DFT results

| crystal | space group | case | method | nearest-neighbour Er–Si distance, charge state -1 [Å] | Er dopant offset from the lattice site at q = -1 [Å] |
|---|---|---|---|---|---|
| GeSi3 | #115 | Er on the Ge site, an ordered alloy | DFT-r2SCAN | 2.74 | 0.94 |